Calculated properties

When an O atom (bonded to 3 In; 3.57 Å from the defect) at an O vacancy holding one H (charge +1; as H on metal; the missing O was bonded to 3 In and 1 Zn; nearest metals In at 2.0 Å, Zn at 2.2 Å, In at 2.2 Å, In at 2.7 Å and Zn at 3.3 Å) in non-crystalline In-Zn oxide of metal composition In:Zn = 2:1 is calculated with HSE06 on r²SCAN geometries (remark: such values missed their lab check; a learned potential made the glass), the quadrupole coupling C_Q of ¹⁷O is 2.12 MHz.

When one Ar atom in glassy Ga2O3 (at one cell's bottleneck, centred 2.05 Å from the nearest atom of the undisturbed glass, closest contact Ar to Ga 2.48 Å, at the transition state) is calculated with r²SCAN+rVV10 (remark: a learned potential made the glass; bonds of the glass change; one of the path's saddles is unconfirmed, so the barrier may be too low; a lower path may be missing), the harmonic wavenumber of the guest with the glass held still (highest mode) is 300 cm-1 and the harmonic wavenumber of the guest with the glass held still (2nd highest mode) is 230 cm-1.

We ran BEEF-vdW on rev-vdW-DF2 geometries on an ordered monolayer of the alcohol C10H5F17O (R-OH → RO* + H*, R = 1H,1H,2H,2H-perfluorodecyl, H* on a surface anion) on bare hexagonal La2O3(0001) (2.99 molecules per nm², 2 per cell) (remark: not checked against measurements; includes a rearrangement of the surface) and found that its reaction energy per molecule (from the uncoated surface and the gas, negative if favourable) is -1.69 eV.

When the protonolysis reaction CuCl(g) + HBr(g) → CuBr(g) + HCl(g) is calculated with ωB97X-D3(BJ), the reaction entropy at 298 K and 1 bar is -0.7 J/(mol K) and the zero-point contribution to the reaction enthalpy is 1.2 kJ/mol.

When the reaction Ni(dmap)* → Ni* + dmap* on Al/Ni-terminated NiAl(110) precovered with 5.3 Al(CH3) per nm² (0.94 nm² cell, dmap: 1-dimethylamino-2-propoxide) is calculated with RPBE//rev-vdW-DF2 (remark: the saddle has no imaginary mode on a rigid slab; a lower path may have been missed; DFT didn't follow the whole path), the activation barrier from the adsorbed reactant is 0.29 eV.

We ran r²SCAN on an O atom (bonded to 3 Ga; 3.56 Å from the defect) at interstitial H (charge -1; as a hydroxyl; nearest metals Ga at 2.4 Å, Ga at 2.5 Å, Ga at 2.5 Å, Ga at 2.7 Å and Ga at 2.8 Å) in non-crystalline In-Ga oxide of metal composition In:Ga = 1:5 (remark: not checked against measurements; a learned potential made the glass; metals trap two of the electrons, and in HSE06 such forms are almost never as stable as charge +1; without the cell's charged background, about 0.2 eV higher per unit of positive charge; with the core hole its sign may differ) and found that its initial-state O 1s binding-energy shift (relative to its element's mean in the defect-free film) is -0.33 eV and its initial-state O 1s binding-energy shift (relative to the same atom without the defect) is 0.15 eV.

We ran r²SCAN+rVV10 on a free-standing (010) film of 6 cation layers cut from polar orthorhombic (Pca21) HfO2 (polar axis c, 2×1 cell, bare, doped with 1 Si for Hf per 53 Å² cell, dopants in the second cation layer at the face with the higher vacuum level before doping) (remark: not checked against measurements) and found that its mean change on doping in the bond vectors of cation layer 1 (counted from the face with the higher vacuum level before doping) is 0.11 Å, its mean change on doping in the bond vectors of cation layer 2 (counted from the face with the higher vacuum level before doping) is 0.18 Å, its mean change on doping in the bond vectors of cation layer 3 (counted from the face with the higher vacuum level before doping) is 0.12 Å, its mean change on doping in the bond vectors of cation layer 4 (counted from the face with the higher vacuum level before doping) is 0.04 Å, its mean change on doping in the bond vectors of cation layer 5 (counted from the face with the higher vacuum level before doping) is 0.02 Å and its mean change on doping in the bond vectors of cation layer 6 (counted from the face with the higher vacuum level before doping) is 0.01 Å.

When Ir on Ga's site in zinc-blende GaP [F-43m] is calculated with DD-RSH-CAM (remark: a charge may not be stable), the highest stable charge is 2 e.

When *Al(CH3)2ClI + *Cu → *Al(CH3)ClI + *Cu(CH3) on CuAl2(101) (θ phase, Al/Cu-terminated) is calculated with optB88-vdW//rev-vdW-DF2 (remark: the same calculation in rev-vdW-DF2 missed its lab check), the activation barrier from the separately adsorbed reactants is 1.27 eV.

When an O atom (bonded to 1 Ga and 3 Zn; 3.36 Å from the defect) at an O vacancy (charge +2; the missing O was bonded to 1 Ga and 3 Zn; nearest metals Zn at 1.7 Å, Zn at 2.4 Å, Ga at 2.4 Å, Zn at 3.0 Å and Ga at 3.3 Å) in In-Ga-Zn oxide (amorphous, 1:1:2 metal atomic ratio) is calculated with LAK on r²SCAN geometries (remark: such values missed their lab check; a learned potential made the glass; includes a lasting rearrangement of the glass), the quadrupole coupling C_Q of ¹⁷O is 3.68 MHz.

We ran r²SCAN+rVV10//rev-vdW-DF2 on Al(acac)Cl2 adsorbed on Ni2Al3(10-11) with Al termination (acac: acetylacetonate) (remark: the same calculation in rev-vdW-DF2 missed its lab check) and found that its adsorption energy (negative if bound) is -3.06 eV and its formation energy (against Al(s), CH4(g), H2O(g), HCl(g) and H2(g)) is -1.49 eV.

When the reaction CBr4(g) → CBr3* + Br* (dissociative adsorption; CBr3 goes to the In atom and Br to the N atom) at two bonded surface atoms (bare In and bare N) on clean InN(10-10) surface (1.61 nm² cell) is calculated with r²SCAN+rVV10 (remark: this method missed its lab check on barriers), the activation barrier (from the adsorbed state) is 0.58 eV, the transition-state energy (relative to the separated reactants) is -0.71 eV and the reverse barrier is 1.33 eV.

We ran rev-vdW-DF2 on atomic Cl adsorbed on Al/Ir-terminated IrAl(110) precovered with 6.8 Al(CH3) per nm² (1.02 nm² cell) (remark: the layer rearranges into a higher form than its reference, and a lower one may exist; an adsorbed state may be short-lived) and found that its shortest bond from adsorbate Cl to surface Al is 2.52 Å and its shortest bond from adsorbate Cl to surface Ir is 2.54 Å.

When La on Hf's site next to interstitial Cu in monoclinic HfO2 [P21/c] (net spin 0 μB at charge 0 and 1 μB at charge -1, in a metastable form at charge 0) is calculated with DD-r²SCAN (remark: one charge is never the lowest (negative U); the host also self-traps holes; such values missed their lab check), the vertical emission energy if radiative (hole capture at charge -1) is 4.34 eV.

When an H atom (neighbours In at 1.73 Å (which has 4 O); nearest O at 2.33 and 2.72 Å) at an O vacancy with one H 2.5 Å away (charge -1; as H on metal; the missing O was bonded to 3 In; the metals nearest to the vacant site are In at 1.6 Å, In at 1.9 Å, In at 2.2 Å, Ga at 3.2 Å and In at 3.5 Å) in amorphous In-Ga oxide (In:Ga = 1:1) is calculated with LAK on r²SCAN geometries (remark: such values missed their lab check, which had only other elements; a learned potential made the glass; metals trap two of the electrons, and in HSE06 such forms are almost never as stable as charge +1), the quadrupole coupling C_Q of ²H is 0.060 MHz and the field-gradient asymmetry η is 0.19.

We ran r²SCAN-D4/SMD//B3LYP-D4 on the reaction of the OH⁻ anion with SiF3–OSi(OH)3 (model compound for SiO2) that cleaves the Si–O linkage in water (4 further explicit waters, etchant at 1 mol/L, a second alternative to the lowest path found, associative path) (remark: this method missed its lab check) and found that its Gibbs energy barrier at 25 °C (largest rise from the reactants or any minimum reached first) is 54.9 kJ/mol.

We ran HSE06 on a near-interfacial O vacancy in the am-Al2O3/ZnO(11-20) heterostructure (3.5 Å into the amorphous Al2O3 from interface 2, at a site bonded to 3 Al) (remark: one site in one model) and found that its net spin moment (charge state +2) is 0.00 μB and its shortest distance across the vacancy, Al-Al (charge state +2) is 4.10 Å.

When a freestanding [110]-oriented nanowire, 1.74 nm in diameter, of cobalt monoaluminide [#221] (84 atoms per repeat, as Al42Co42) is calculated with r²SCAN on rescaled PBEsol geometries (remark: not checked against measurements), the excess energy over the bulk crystal (0 K) is 0.443 eV/atom and the excess energy per nominal surface area (0 K) is 2.74 J/m².

We ran PBEsol on r²SCAN geometries on an excess Co atom in non-crystalline Hf2Si2O5N2 (Fermi level at mid-gap) (remark: not checked against measurements; a learned potential made the glass; an electronic state is unsure) and found that its most stable charge state is 0.00 e.

We ran r²SCAN on an In atom (bonded to 5 O; 3.36 Å from the defect) at interstitial H (charge -1; as a hydroxyl; nearest metals In at 2.6 Å, In at 2.6 Å, Ga at 2.7 Å, In at 2.7 Å and Ga at 3.0 Å) in amorphous In-Ga-Zn oxide (In:Ga:Zn = 3:2:1) (remark: such values missed their lab check, which had only other elements; a learned potential made the glass; it may ionize in a larger cell; metals trap two of the electrons, and in HSE06 such forms are almost never as stable as charge +1) and found that its quadrupole coupling C_Q of ¹¹⁵In is 317 MHz and its field-gradient asymmetry η is 0.41.

When a B–Be defect pair (B_{Ga}–Be_{i}) in α-gallium mononitride (charge +1, spin 1/2, about Cs symmetry, nucleus: Ga with 4 N at 1.94 to 2.04 Å, 3.29 Å from the atom with the most spin) is calculated with r²SCAN on HSE06 geometries (remark: this charge is never the stable one), the quadrupole coupling eQVzz/h of ⁶⁹Ga is -13.9 MHz and the net spin on the atom (in its Voronoi cell) is 0.036 electrons.

We ran B3LYP-D4/C-PCM on HF attack on a Si(OH)F2-OSiH3 cluster representing SiO2 with Si–O bond rupture in aqueous medium (2 further explicit waters, etchant at 1 mol/L, associative path) (remark: this method missed its lab check) and found that its Gibbs energy rise at 25 °C (between the two points that set ωB97M-V's barrier) is 43.6 kJ/mol.

When CH2CH2OH adsorbed on Ru(0001) precovered with 1.9 chd per nm² (1.59 nm² cell, chd: 1,3-cyclohexadiene) is calculated with r²SCAN+rVV10//rev-vdW-DF2 (remark: the same calculation in rev-vdW-DF2 missed its lab check on clean surfaces), the formation energy (against CH4(g), H2O(g) and H2(g)) is 1.61 eV.

When a lone Al adatom on an Ti-doped Al(111) surface (1/4 of top-layer sites substituted) is calculated with transition-state theory on PBEsol with r²SCAN+rVV10's prefactor (remark: not checked against measurements; the added element's arrangement is assumed; only a scale, as the barrier is under 3 kT), the rate per path of hopping in the easiest direction (25 °C) is 6.2e+11 s⁻¹, the rate per path of hopping in the easiest direction (100 °C) is 8.5e+11 s⁻¹, the rate per path of hopping in the easiest direction (250 °C) is 1.2e+12 s⁻¹ and the rate per path of hopping in the easiest direction (400 °C) is 1.5e+12 s⁻¹.

When In(CH3)3 + CF3 → In(CH2)(CH3)2 + CHF3 (abstraction, gas phase) is calculated with r²SCAN-D4//ωB97X-D3(BJ) (remark: the same calculation in ωB97M-V missed its lab check on activation energies), the activation enthalpy at 298 K (from separated reactants, doublet path) is 14.6 kJ/mol.

We ran r²SCAN on an O atom (bonded to 1 Ga and 3 Zn; 2.90 Å from the defect) at an O vacancy holding one H (charge +1; as H on metal; the missing O was bonded to 2 In and 1 Ga; nearest metals Ga at 1.8 Å, In at 2.5 Å, In at 2.5 Å, Zn at 3.2 Å and In at 3.6 Å) in amorphous In-Ga-Zn oxide (In:Ga:Zn = 5:1:6) (remark: such values missed their lab check; a learned potential made the glass) and found that its quadrupole coupling C_Q of ¹⁷O is 1.83 MHz and its field-gradient asymmetry η is 0.55.

When an Al–Cl defect pair (AlSi–ClC) in 4H-carborundum [#186] (4H polytype, charge +1, spin 1/2, on the hexagonal site of C and the hexagonal site of Si, about Cs symmetry, nucleus: Si with 3 C at 1.83 Å, 1 Cl at 2.48 Å and 3 Si at 2.62 to 2.64 Å, with the most spin) is calculated with HSE06 (remark: the isotropic part lacks core polarization), the principal ²⁹Si hyperfine value (smallest in size) is -66.9 MHz, the principal ²⁹Si hyperfine value (middle in size) is -67.0 MHz and the principal ²⁹Si hyperfine value (largest in size) is -202 MHz.

When Zr on the W site (ZrW) in ditungsten nitride [#141] is calculated with r²SCAN, the Bader charge of Zr is 1.59 e, the magnetic moment of Zr is 0 μB, the relaxation volume is 4.8 Å³ and the shortest Zr-N distance is 2.20 Å.

We ran rev-vdW-DF2 on a single W adatom on bare Ti-terminated TiN(111) (remark: the program warned about an electronic state) and found that its distance to the nearest Ti atom (at its lowest site) is 2.49 Å, its height above the clean surface's outermost atom (at its lowest site) is 1.86 Å, its Bader charge (at its lowest site) is -0.90 e and its magnitude of its Hirshfeld spin moment (at its lowest site) is 0.44 μB.

We ran HSE06 on an O vacancy near the interface of SiO2 on GaN(1-100) (1.5 Å into the amorphous SiO2 from interface 1, at a site bonded to 2 Si) (remark: one site in one model; the defect moves or rebonds away from this site; this method missed its lab check; includes rebonding) and found that its mass-weighted displacement ΔQ between the charge states (+2/0) is 11.0 amu^½ Å.

We ran optB88-vdW on rev-vdW-DF2 geometries on an ordered monolayer of the carboxylic acid C8H8O2 (R-COOH → RCOO* + ½ H2, R = benzyl) on Cu(100) (clean surface) (3.94 molecules per nm², 2 per cell) (remark: this kind of calculation missed its lab check; such changes were mostly too negative; noisy by about 0.05 eV) and found that its change in work function on coating is -0.59 eV.

We ran r²SCAN-D4/SMD//B3LYP-D4 with no outer waters and a literature proton hydration energy on the one-electron reductive loss of H2O from aqueous [Cu(C4H5NO4)(H2O)2] giving [Cu(C4H5NO4)(H2O)]⁻ (ligand, in any protonation state: L-aspartate) (remark: the same calculation in ωB97M-V/SMD missed its lab check; the method's mean absolute error on like measurements is 0.26 V) and found that its standard reduction potential vs SHE is -0.21 V.